First-principles data

## Al-terminated Al₃Ta(110) slab with Ru substituted at one Al site 1.1 Å below the surface
r2SCAN+rVV10 on rescaled rev-vdW-DF2 geometries results
remark: the same calculation in rev-vdW-DF2 missed its lab check on pure metals
Ru-for-Al substitution energy vs. solid ruthenium and aluminum: 0.65 eV
ΔE_seg (this site minus the equivalent site at 4.0 Å depth): -0.69 eV

## cubic OsAl (space group Pm3̄m), diffusion of interstitial B, under 1 bar each of B2H6 and H2, as if the solution stayed dilute and no compound formed
r2SCAN+rVV10 + harmonic transition-state theory on rescaled r2SCAN geometries and vibrations results
remark: not checked against measurements
common logarithm of the permeability coefficient in atoms per metre per second at 100 °C: -8.2

## reduced-density amorphous InGaZnO₄ (ρ = 5.53 g cm⁻³), In atom (with a share of the trapped electrons; neighbours O at 2.14, 2.18 and 2.22 Å; nearest metal In at 3.05 Å; 4.12 Å from the defect) at interstitial H (charge -1; as a hydroxyl; nearest metals Ga at 2.4 Å, Ga at 2.5 Å, Zn at 2.5 Å, Zn at 2.7 Å and In at 2.9 Å)
r2SCAN meta-GGA results
remark: a learned potential made the glass; metals trap two of the electrons, and in HSE06 such forms are almost never as stable as charge +1; includes a lasting rearrangement of the glass
ns(defect) − ns(no defect) within the same atom's sphere: 0.21

## gaseous RhCl(PF3)2, 10 Pa in 100 Pa of N2
r2SCAN-D4//PBE0-D3(BJ) results
remark: not checked against measurements
log10 of the equilibrium monomer fraction at 100 °C, per formula unit: -8.5
log10 of the equilibrium monomer fraction at 200 °C, per formula unit: -5.2
log10 of the equilibrium monomer fraction at 300 °C, per formula unit: -3.1
log10 of the equilibrium monomer fraction at 400 °C, per formula unit: -1.6

## hexagonal MoP (molybdenum phosphide) (space group P6̄m2), substrate-free layer, 1.68 nm thick, parallel to the (101̄0) plane, 12 atomic layers, unlike faces with the top one P-terminated, 300 K, current along [1-210]
r2SCAN meta-GGA results
remark: not checked against measurements
ballistic conductance divided by width (Gb/W): 11.2 G₀/nm
ballistic conductance per unit cross-sectional area: 0.518 ×10¹⁵ S/m²
area-normalized ballistic conductance relative to bulk: 0.863
conductivity relative to bulk at the same constant relaxation time: 0.622

## aqueous cleavage of the Si-Si bond of Si(AsH2)(SiH3)(OH)-SiH3 (a cluster model of silicon with arsenic) by F⁻, 3 further explicit waters, etchant at 1 mol/L, associative path
r2SCAN-D4/SMD//B3LYP-D4 results
remark: this method missed its lab check; the change with temperature is unreliable
common logarithm of the transition-state theory (TST) rate per bond per second in 1 molar etchant at 80 °C: 0.7

## reaction B(CF₃)Cl₂(g) → BCl₂(g) + CF₃(g)
ωB97M-V//ωB97X-D3(BJ) results
remark: not checked against measurements
energy required to break the bond at T = 0 K: 4.41 eV

## aqueous cleavage of the Si-Si bond of SiF-Si under the dimer of a nine-atom cage cut from Si(100) and capped with H (a cluster model of silicon) by F⁻, 3 further explicit waters, etchant at 1 mol/L, associative path
ωB97M-V/SMD//B3LYP-D4 results
remark: this method missed its lab check; no saddle was found, so a constrained structure stands in for it
G_rel of the second TS (Si–Si bond rupture, 25 °C, zero at the isolated reactants): 51.2 kJ mol⁻¹
ΔG(TS3, Si–O formation) vs. separated reactants at 25 °C: 62.6 kJ mol⁻¹

## monoclinic ZrO2 (space group P21/c), Cu on Zr's site, charge -2, spin 1/2, about C1 symmetry, nucleus: O with 1 Cu at 1.91 Å and 2 Zr at 1.99 to 2.11 Å, 1.91 Å from the atom with the most spin
PBEsol on HSE06 geometries results
isotropic ¹⁷O hyperfine constant A_iso: -41.0 MHz
anisotropic ¹⁷O hyperfine coupling constant b (A∥ = a + 2b): -13.3 MHz
oxygen-17 quadrupole coupling constant (QCC): -3.03 MHz
local spin population from Voronoi analysis: 0.082 electrons

## silicon-rich hydrogenated amorphous silicon nitride (SiN:H) with 13% H (modelled as Si52N56H16), reaction Si-H + HF → Si-F + H2 of one molecule with one Si-H bond, at one 1.47 Å bond picked as typical, with the attacked Si bonded to 1 H and 3 N, and the leaving H to 1 Si
PBE0-D3(BJ) on r2SCAN+rVV10 geometries results
remark: not checked against measurements; the glass is a bond-switching model
energy of the pre-reaction complex relative to the gas-phase molecule and the bare glass: 0.27 eV

## amorphous In-Ga-Zn oxide (In:Ga:Zn = 2:1:3), In atom (with a share of the trapped electrons; neighbours O at 2.10, 2.17 and 2.28 Å; nearest metal Ga at 2.66 Å; 1.72 Å from the defect) at an O vacancy holding one H (charge -1; as H on metal; the missing O was bonded to 1 In, 2 Ga and 1 Zn; nearest metals Ga at 1.3 Å, In at 1.7 Å, Zn at 2.7 Å, Ga at 3.1 Å and Zn at 3.3 Å)
LAK ΔSCF on r2SCAN geometries results
remark: not checked against measurements; a learned potential made the glass; metals trap two of the electrons, and in HSE06 such forms are almost never as stable as charge +1; without the cell's charged background, about 0.2 eV higher per unit of positive charge
ΔBE(In 3d) relative to the In mean in the defect-free film: -0.12 eV

## oxygen vacancy (V_O) in a-Ga₂O₃, 180-atom sample no. 1
HISS results
remark: a learned potential made the glass; not checked against measurements
EC − ε(+2/0) with each charge state at its lowest-energy site: 0.54 eV

## gaseous BH, name: boron monohydride
ωB97X-D3(BJ) results
Hirshfeld charge of the boron atom: 0.07 e
Hirshfeld charge of the hydrogen atom: -0.07 e

## alpha-cristobalite SiO₂ (101) surface, single silanol coverage 4.9 /nm², reaction O-AlMe2* + NH3 → O-AlMe(NH2)* + CH4 (co-reactant's ligand exchange; following O-H* + AlMe3 → O-AlMe2* + CH4; the grafted Al is bonded to one O and one OH of the surface), 1.63 nm² cell
RPBE//r2SCAN+rVV10 results
remark: r2SCAN+rVV10 missed its lab check on barriers
activation energy from the adsorbed state: 1.00 eV
ETS relative to separated reactants: 0.18 eV
reverse barrier from the adsorbed products: 0.64 eV

## wurtzite-structure GaN with 8.33% of its cation sites occupied by Yb, stress-free, one quasi-random Ga44Yb4N48 cell
r2SCAN+rVV10 results
density: 6.544 g/cm3
effective polar phonon frequency perpendicular to the c axis: 542 cm-1
ω_eff,∥ of the polar phonons (∥ c): 505 cm-1

## tetragonal Al₂SbAs (space group P4̄m2), interstitial Mg, an ordered alloy
HSE06 hybrid DFT results
remark: a lower state may be missing; a further charge may be stable; this method missed its lab check
highest thermodynamically stable charge state: 2 e
q_min (lowest stable charge state): 0.00 e